A C atom (bonded to 2 O and C) of intact adsorbed EtCOOH on clean TiN(100) surface (coverage 0.86 per nm²) was studied in PBEsol ΔSCF on r2SCAN+rVV10 geometries (remark: not checked against measurements; at best metastable, as a reacted form is lower), where its core-level C 1s binding-energy shift (relative to C bonded to 2 O and C in gaseous EtCOOH, after adding the adsorbate-free surface's work function) equals -4.34 eV. Within DFT (r2SCAN), (1̄11) cleavage of monoclinic HfO₂ (space group P2₁/c) (baddeleyite structure, axes a < b < c, β = 100°, cut between atomic planes 0.67 Å apart, with O outermost on both sides) (remark: on a k-mesh that may miss the band edges) is found to have a calculated band gap (at a rigid opening of 0.15 Å) of 4.48 eV, a calculated band gap (at a rigid opening of 0.3 Å) of 4.36 eV, a calculated band gap (at a rigid opening of 0.4 Å) of 4.27 eV, a calculated band gap (at a rigid opening of 0.45 Å) of 4.23 eV, a calculated band gap (at a rigid opening of 0.6 Å) of 4.10 eV and a calculated band gap (at a rigid opening of 0.8 Å) of 3.95 eV. An inhibitor layer of trimethoxy(propyl)silane (bound by Si(nPr)(OMe)3 + H* → SiC5H13O2* + CH4O) on hydroxylated monoclinic ZrO2(-111), with 4.5 bridging OH per nm² (1.33 nm² cell) was studied in HSE06-D3(BJ)//r2SCAN+rVV10 (remark: r2SCAN+rVV10 missed its lab check on layers' densities and losses; sensitive to the site), where its saturation coverage (until sites run out or further molecules gain over 1.0 eV less than the first) equals 2.3 molecules per nm². Within ωB97M-V//ωB97X-D3(BJ), the gas-phase dissociative ionization e⁻ + NCl2Br → NCl2⁺ + Br + 2 e⁻ (remark: not checked against measurements) is found to have a thermochemical threshold energy at 0 K of 10.96 eV. Within r2SCAN+rVV10, Al₀.₇₅Sc₀.₂₅N (wurtzite), O content 6.25% of anion sites, compensating cation vacancies 2.08% of cation sites ((0001) film at -1% biaxial strain, one quasi-random Al35Sc12N45O3 cell) (remark: this method missed its lab check) is found to have an electromechanical coupling kt² of 10.7 %. oxygen vacancy in amorphous gallium–zinc oxide (Ga:Zn atomic ratio 2:1) (mean over samples) was studied in DD-PBE0 + transition-state theory with r2SCAN prefactors (remark: a learned potential made the glass; not checked against measurements), where its log10 of the defect's diffusivity in cm²/s (charge +2, at 100 °C) equals -23.6, its log10 of the defect's diffusivity in cm²/s (charge +2, at 200 °C) equals -18.9, its log10 of the defect's diffusivity in cm²/s (charge +2, at 300 °C) equals -15.9 and its log10 of the defect's diffusivity in cm²/s (charge +2, at 400 °C) equals -13.8. Within PBE0-D3(BJ) on r2SCAN+rVV10 geometries, one Xe atom in hydrogenated amorphous silicon nitride (SiN:H) with 20% H (modelled as Si44N62H26) (at one cell's bottleneck, in a ring of 9 Si and 9 N atoms, centred 1.68 Å from the nearest atom of the undisturbed glass, closest contact Xe to H 2.42 Å) (remark: not checked against measurements; the glass is a bond-switching model) is found to have a barrier to permeation (highest point of the easiest path through the glass, relative to the free gas) of 2.77 eV and a barrier to diffusion (highest point of the easiest path through the glass, relative to the lowest site) of 3.35 eV. Within r2SCAN+rVV10, HBr over hydroxylated h-La₂O₃(0001) (hexagonal, 10.0 OH per nm²) (coverage 0.83 per nm², intact) (remark: not checked against measurements; one of several forms of this termination; the surface is metastable, as it has a lower form; at best metastable, as a reacted form is lower in r2SCAN+rVV10) is found to have an adsorption energy (negative if bound) of -0.34 eV. Within RPBE ΔSCF on r2SCAN+rVV10 geometries, an N atom (bonded to H and 2 C, and to W of the surface) of intact adsorbed imidazole on bare W(110) surface (coverage 0.88 per nm²) (remark: its lab check passed, but had no case like this) is found to have a core-level N 1s binding energy (from the Fermi level, calibrated to one measured line) of 399.83 eV. the reaction Al(C2H5)2Cl* → Al(C2H5)2* + Cl* on Al-terminated γ-TiAl(110) was studied in harmonic transition-state theory on r2SCAN+rVV10//rev-vdW-DF2 (remark: the same calculation in rev-vdW-DF2 missed its lab check on barriers; the slab's lower magnetic state isn't used; a reactant or product has no intact minimum), where its log10 of the forward rate constant in s⁻¹ (200 °C) equals 9.8, its log10 of the forward rate constant in s⁻¹ (300 °C) equals 10.3, its log10 of the forward rate constant in s⁻¹ (400 °C) equals 10.7 and its log10 of the reaction probability per collision from the gas (300 °C) equals 0.0. Within DFT (r2SCAN), an In atom (bonded to 6 O; 3.14 Å from the defect) at interstitial H (charge +1; as a hydroxyl; nearest metals In at 2.5 Å, In at 2.6 Å, In at 2.6 Å, In at 2.9 Å and In at 3.1 Å) in amorphous InGaZnO_x (In/Ga/Zn molar ratio 10/1/1) (remark: such values missed their lab check, which had only other elements; a learned potential made the glass) is found to have a quadrupole coupling C_Q of ¹¹⁵In of 217 MHz and a field-gradient asymmetry η of 0.84. Within r2SCAN-D4//ωB97X-D3(BJ), the gas-phase reaction RuO4 + Si(NH2)(OSiH3)3 → RuO3(OSi(OSiH3)3)(NH2) (second reactant: a molecular model of an amino group on oxide; surface modeled: silicon oxynitride) (remark: not checked against measurements; a species has a lower, rearranged form) is found to have a reaction enthalpy at 298 K of 28.7 kJ/mol. gaseous Zr(NMe2)2(OH) (name: bis(dimethylamido)(hydroxo)zirconium) was studied in ωB97M-V//ωB97X-D3(BJ), where its Zr 4d share of the extra electron's orbital in the relaxed anion equals 46 %, its Zr 5s share of the extra electron's orbital in the relaxed anion equals 40 %, its share of the extra electron's orbital in the relaxed anion that lies outside the free atoms' occupied shells equals 8 % and its root-mean-square radius of the extra electron's orbital in the relaxed anion equals 2.5 Å. Within ωB97M-V//ωB97X-D3(BJ), the gas-phase dissociation WO2(NMe2)⁻ → WO2⁻ + NMe2 (remark: not checked against measurements) is found to have a dissociation energy at 0 K of 3.92 eV. An O atom (bonded to 2 Si at 1.59 to 1.63 Å with an angle of 132°; 4.6 Å into the amorphous SiO2 from the interface) in a stack of a-SiO₂/a-InGaZnO₄ stack (model 2) was studied in hybrid DFT (HSE06) (remark: one small model of the interface), where its intrinsic-atomic-orbital (IAO) charge of O (ground state) equals -0.93 e. layered hexagonal (held flat) Al0.75Sc0.25N with Si on 18.8% of the cation sites and compensating vacancies on 6.25% of the cation sites (stress-free, one quasi-random Al24Sc12Si9N48 cell) was studied in r2SCAN+rVV10, where its mean Bader charge of Al equals 2.52 e, its mean Bader charge of Si equals 3.14 e, its mean Bader charge of Sc equals 1.89 e and its mean Bader charge of N equals -2.32 e.